First-principles data

| Compound | Symmetry | Case | Method | Remark | Result |
|---|---|---|---|---|---|
| second intermediate in the aqueous cleavage of the Si-Si bond of SiF3-SiH3 (a cluster model of silicon) by OH⁻ | - | 3 further explicit waters, etchant at 1 mol/L, associative path; at this point: adduct | ωB97M-V/SMD//B3LYP-D4 | - | Si-Si WBO (bond to leaving group) 0.88; IAO charge on the central Si atom 1.65 e; net atomic charge of the leaving Si from IAO population analysis 0.25 e; bond order (Wiberg) of the new Si–O linkage 0.69 |
| cubic indium(III) antimonide | F-43m | intrinsic stacking fault (ISF) on (111), 3% tensile strain normal to the plane, including the work done against the constant normal stress | LDA on r²SCAN geometries | - | change in electron potential energy across the fault in the direction of the cation face -0.010 eV |
| a-SiO2 slab with 4.1 surface OH per nm² | - | reaction O-H* + Ru(tmm)(CO)3 → O-Ru(CO)3(tmm·H)* (Ru(tmm)(CO)3 = tricarbonyl(trimethylenemethane)ruthenium) at a full inhibitor layer of benzotriazole (bound by benzotriazole + OH* → C6H4N3* + H2O; 2.1 per nm²), supercell area 1.45 nm², p_gas = 10 Pa | transition-state theory on ωB97M-V//r²SCAN+rVV10 | not checked against measurements; one patch of a glass that a learned potential made; the product can fall back, so it assumes a further step that takes 1 s; the slab has a lower form; with estimated vibrations | log10 of net reaction events per site per second at 150 °C, disregarding competing reactions -8.3; log10 of net reaction events per site per second at 250 °C, disregarding competing reactions -7.1; log10 of net reaction events per site per second at 350 °C, disregarding competing reactions -7.5 |
| gas-phase reaction MoO2I → MoO2 + I | - | - | ωB97M(2)//PBE0-D3(BJ) | not checked against measurements | ΔH_rxn at 298 K 321.4 kJ mol⁻¹ |
| surface reaction Mo(C6H6)2(ads) → Mo(C6H6)(ads) + C6H6(ads) on Mo(110) at an initial C6H6 coverage of 1.1 nm⁻² | - | cell cross-section 1.75 nm^2 | harmonic transition-state theory on optB88-vdW//rev-vdW-DF2 | the same calculation in rev-vdW-DF2 missed its lab check on clean surfaces' barriers; the barrier may be too high, as the path starts above the reactants' lowest state; a lower path, on which other bonds change too, may exist; the path may rise further; only an estimate, as no saddle converged; may be too fast, as any rise to the separated fragments isn't counted | log10(k_1/s⁻¹), forward step, T = 200 °C -3.9; log10(k_1/s⁻¹), forward step, T = 300 °C -1.1; log10(k_1/s⁻¹), forward step, T = 400 °C 0.8 |
| monoclinic ZrO2 | P21/c | interstitial Pd | G0W0 from r²SCAN + r²SCAN relaxation energies | a lower state may be missing; less sure for a partly filled d or f shell; an unsure finite-size correction; the carriers may be the host's own; a charge may not be stable; the host's gap may be too narrow; not converged with the cell's size; not checked against measurements | (3+/4+) level relative to the valence band maximum 0.34 eV |
| zinc blende GaN with Ca on 8.33% of the cation sites and Ta on 4.17% of the cation sites | - | stress-free, one quasi-random Ga42Ca4Ta2N48 cell | r²SCAN+rVV10 | the same calculation in HSE06 missed its lab check | computed band gap E_g (counting any defect levels) 1.41 eV |
| a-Si3N4 with 4.3 NH2/nm² and 4.3 NH/nm² | - | reaction [C4H10N]H* + Hf(NMe2)4 → [C4H10N]Hf(NMe2)3* + HNMe2 (Hf(NMe2)4 = tetrakis(dimethylamido)hafnium) at a full inhibitor layer of butylamine (bound by BuNH2 → C4H11N*; 1.7 per nm²), less one molecule per cell,, supercell area 1.16 nm², p_gas = 10 Pa | transition-state theory on ωB97M-V//r²SCAN+rVV10 | not checked against measurements; its edge-sharing tetrahedra may be unusually reactive; one patch of a glass that a learned potential made; the slab has a lower form; with estimated vibrations | log10 of net reaction events per site per second at 150 °C, disregarding competing reactions -0.3; log10 of net reaction events per site per second at 250 °C, disregarding competing reactions -0.5; log10 of net reaction events per site per second at 350 °C, disregarding competing reactions -1.5 |
| amorphous TiO2 with 4.1 OH per nm² | - | reaction Ru(PhEt)(Et-chd) → Ru(PhEt)* + Et-chd (Ru(PhEt)(Et-chd) = (1-ethyl-1,4-cyclohexadiene)(ethylbenzene)ruthenium), 1.46 nm² cell | optB88-vdW//r²SCAN+rVV10 | r2SCAN+rVV10 missed its lab check on barriers; a higher saddle may lie on the way; a lower path may exist; its electronic state is in doubt; may be too low, as electrons probably enter the slab's coarsely sampled conduction band; one patch of a glass that a learned potential made | saddle-point energy relative to the isolated reactants -0.47 eV |
| tetragonal strontium titanium oxide | I4/mcm | V_Sr-V_O, charge +1, spin 1/2, on the O site with 4 Sr and 2 Ti at a mean 2.49 Å, about C1 symmetry, nucleus: Ti with 6 O at 1.80 to 2.30 Å, 2.3 Å from the atom with the most spin | hybrid DFT (HSE06) | this charge is never the stable one; some of the distortion may be the host's own | ⁴⁷Ti isotropic hyperfine coupling constant 0.94 MHz; axial component of the ⁴⁷Ti hyperfine tensor, (A∥ − a_iso)/2 -0.35 MHz; nuclear quadrupole coupling constant C_Q of ⁴⁷Ti 26.7 MHz; η_EFG 0.22; Voronoi spin population of the atom -0.005 electrons; d-projected spin magnetization within the atom's PAW sphere -0.005 electrons |
| BSG (Si30B8O72, B:Si = 4:15) | - | reaction B-O + H2O → B-OH + H-O of one molecule with one B-O bond, at one 1.37 Å bond between the attacked B (bonded to 3 O) and the leaving O (bonded to 1 B and 1 Si, bond angle 124°), selected for its low transition state | transition-state theory on r²SCAN+rVV10 | not checked against measurements; the glass is a bond-switching model; no tunnelling or back reaction | base-10 logarithm of the ZPE-inclusive rate prefactor in s⁻¹ at 900 °C 13.5 |
| electron-impact dissociative attachment of B(GeH3)Cl2 gas forming B(GeH3)Cl and Cl⁻ | - | - | PBE0-D3(BJ)//ωB97X-D3(BJ) | not checked against measurements | 0 K thermochemical threshold energy 1.51 eV |
| wurtzite Al0.75Sc0.25N with 12.5% Lu on the cation sublattice | - | no applied stress, one SQS realization with cell contents Al30Sc12Lu6N48 | hybrid DFT (HSE06) | - | open-circuit longitudinal sound velocity along the c axis 7.57 km/s |
| HBr-adsorbed AlN(10-10) (surface density 4.3 HBr nm⁻², no preadsorbed species) | - | reaction HBr(g) → HBr(surface, split or whole), 0.93 nm^2 surface supercell | r²SCAN+rVV10 | not checked against measurements | ΔE_r averaged over coverage from 0 to this value -3.59 eV; mean ΔE_rxn from 3.2 nm⁻² up to this coverage -3.61 eV |
| [SnF(OH)3(H2O)2](aq) + HF(aq) = [SnF2(OH)2(H2O)2](aq) + H2O | - | - | r²SCAN-D4/SMD//B3LYP-D4 with 12 explicit outer waters | not checked against measurements, and ωB97M-V/SMD's mean absolute error on binding constants is 1.8 log units | log K_eq at 25 °C 4.9 |
| CCH2CHC* + O* -> CCHCHC* + OH* on Ru (0001) | - | - | harmonic transition-state theory on optB88-vdW//rev-vdW-DF2 | the same calculation in rev-vdW-DF2 missed its lab check on barriers | log10 of the forward rate constant in s⁻¹ at 200 °C, per site at unit coverages -2.8; log10 of the forward rate constant in s⁻¹ at 300 °C, per site at unit coverages 0.0; log10 of the forward rate constant in s⁻¹ at 400 °C, per site at unit coverages 2.0; base-10 logarithm of the per-site reverse rate constant in s⁻¹ at 300 °C and unit coverages 2.4 |
| an isolated pair of neutral Co and Se atoms | - | lowest electronic state found, relative to the separate atoms | scalar-relativistic ωB97M-V | not checked against measurements | E_int at R = 2 Å -2.510 eV |
| gas-phase dissociation BMe(OMe)2⁺ → BMe(OMe) + OCH3⁺ (rearranged) | - | - | ωB97M-V//ωB97X-D3(BJ) | not checked against measurements | dissociation energy at 0 K 3.00 eV |
| amorphous In-Ga-Zn oxide (In:Ga:Zn = 2:1:2) | - | O atom (bonded to 1 In, 1 Ga and 1 Zn; 2.53 Å from the defect) at an O vacancy (charge 0; the missing O was bonded to 2 Ga and 1 Zn; nearest metals Ga at 1.4 Å, Ga at 1.7 Å, Zn at 2.0 Å, Zn at 3.0 Å and In at 3.2 Å) | DFT (r2SCAN) | such values missed their lab check; a learned potential made the glass | NQCC C_Q for ¹⁷O 4.87 MHz; quadrupolar asymmetry 0.49 |
| substitutional fluorine impurity (F_O) in amorphous In-Ga-Zn-O of composition In:Ga:Zn = 5:1:6 | - | O site, original bond lengths 1.90 Å (Ga), 1.97 Å (Zn), 2.11 Å (In), 2.12 Å (Zn) | DD-PBE0 | a learned potential made the glass; not checked against measurements; one site in one model; includes a lasting rearrangement of the glass | (-/+) level's depth below the conduction band minimum -0.91 eV |
| the aqueous cleavage of the Si-O bond of Si(CH3)(OH)2-OSi(OH)3 (a cluster model of a low-k organosilicate) by F⁻ | - | 3 further explicit waters, etchant at 1 mol/L, associative path | r²SCAN-D4/SMD//B3LYP-D4 | this method missed its lab check; the change with temperature is unreliable | log10 of the pseudo-first-order Eyring rate constant per bond in s⁻¹ at 80 °C and 1 mol/L etchant 3.0 |
| gas-phase reaction Mo(CO)5(OH2) → Mo(CO)4(OH2) + CO | - | - | a collision-limit estimate on r²SCAN-D4//PBE0-D3(BJ) | not checked against measurements | upper-limit estimate of log10(k_∞ / s⁻¹) at T = 200 °C 0.6; upper-limit estimate of log10(k_∞ / s⁻¹) at T = 300 °C 3.5; upper-limit estimate of log10(k_∞ / s⁻¹) at T = 400 °C 5.6 |
| amorphous In-Ga-Zn oxide (In:Ga:Zn = 10:1:1) | - | O atom (neighbours In at 2.15 Å (which has 6 O), In at 2.17 Å (5 O), In at 2.26 Å (6 O), In at 2.42 Å (6 O)), defect-free, quenched sample 3, 1 eV broadening, energy scale calibrated to ZnO's measured peak | r²SCAN with half a core hole | not checked against measurements; a learned potential made the glass | X-ray absorption cross-section σ at O K-edge peak 1 of 3 0.98 Mb; X-ray absorption cross-section σ at the 2nd of 3 O K-edge peaks 1.16 Mb; O K-edge XANES peak cross-section (peak 3 of 3) 0.64 Mb |
| NiCp2 adsorbed on Ni/Si-terminated NiSi(111) | - | - | rev-vdW-DF2 | - | nearest-neighbour C_ads–Si_surf distance 1.95 Å; longest intra-adsorbate Ni-C bond length 2.15 Å; d_max(C-C) within the adsorbate 1.56 Å |